1. Cs$_{2}$Co$_{3}$S$_{4}$ in Ibam: r2SCAN meta-GGA average QTAIM charge of Cs 0.81 e, average QTAIM charge of Co 0.86 e, average QTAIM charge of S -1.05 e
2. ScNi$_{3}$P$_{2}$ in C2/m: r2SCAN meta-GGA unscreened Drude ħω_p 2.37 eV, smallest principal Drude plasma energy ħω_p 1.87 eV, position of the lowest plasmon resonance 19.92 eV, α$_{s}$ (opaque sample) 47 %, daylight transmission at 10 nm thickness 28 %, spectral width of the hyperbolic regime 0.00 eV
3. KAsTeO$_{6}$ in P312: r2SCAN shifted to the HSE06 gap static refractive index n(0) 1.73, high-frequency dielectric constant ε$_{∞}$ 3.00, index of refraction at 589 nm 1.76, birefringence in the long-wavelength limit 0.077, refractive-index anisotropy at 589 nm 0.084, Abbe number V$_{d}$ 45
4. YCu$_{2}$ZnGa in Imm2: r2SCAN meta-GGA unscreened Drude ħω_p 6.23 eV, smallest principal Drude plasma energy ħω_p 5.72 eV, position of the lowest plasmon resonance 13.36 eV, −ε$_{1}$/ε$_{2}$ at 633 nm 1.6, α$_{s}$ (opaque sample) 29 %, daylight transmission at 10 nm thickness 47 %
5. Zr$_{2}$Ir$_{3}$Si$_{5}$ in Ibam: r2SCAN meta-GGA average QTAIM charge of Zr 1.73 e, average QTAIM charge of Ir -2.59 e, average QTAIM charge of Si 0.86 e
6. Ba$_{4}$Pt$_{3}$ in I$\bar{4}$3d: r2SCAN meta-GGA interband part of Im ε(ω) at a photon energy of 0.5 eV 25, interband part of Im ε(ω) at a photon energy of 0.75 eV 16, interband part of Im ε(ω) at a photon energy of 1 eV 14, interband part of Im ε(ω) at a photon energy of 1.25 eV 20, interband part of Im ε(ω) at a photon energy of 1.5 eV 9.8, interband part of Im ε(ω) at a photon energy of 2 eV 4.2
7. Sc12IrIn3 in P4/mmm, 193Ir Mössbauer spectrum: r2SCAN meta-GGA Ir Mössbauer shift δ (w.r.t. Ir metal) 1.43 mm/s
8. CuFe$_{2}$Se$_{4}$ in Fd$\bar{3}$m: r2SCAN meta-GGA atomic volume 20 Å3/atom
9. Rb$_{4}$KF$_{5}$ in I4/m: r2SCAN meta-GGA splitting of the top two valence bands 0.00 eV
10. Y$_{2}$AtBr$_{2}$ in C2/m: r2SCAN+rVV10 average QTAIM charge of Y 1.12 e, average QTAIM charge of At -0.65 e, average QTAIM charge of Br -0.79 e
11. La$_{4}$PtSe$_{2}$S in P2/m: r2SCAN+rVV10 density of states at the Fermi energy 0.58 per eV per atom
12. BaSeS$_{3}$ in Pnma: r2SCAN+rVV10 formation enthalpy -1.0 eV/atom